Calculated properties

Zn2SnS4 in I-4
functional: r2SCAN
atomic volume: 22.4 A^3/atom

Ta2Al3In in Fmmm
functional: PET-MAD-S 1.6 (machine-learned potential)
softest optical mode frequency at q = 0 (negative if unstable): -82.17 cm⁻¹